According to HISS, interstitial H near the amorphous Al<sub>2</sub>O<sub>3</sub>/β-Ga<sub>2</sub>O<sub>3</sub>(-201) interface (0.2 Å into the β-Ga2O3 from interface 1, bonded to 1 O at charge +1, bonded to 3 Al at charge -1) (remark: one site in one model; its depth differs with its charge; the same calculation in HSE06 missed its lab check) has an ε(+1/-1) above the β-Ga<sub>2</sub>O<sub>3</sub> valence band maximum of 5.19 eV.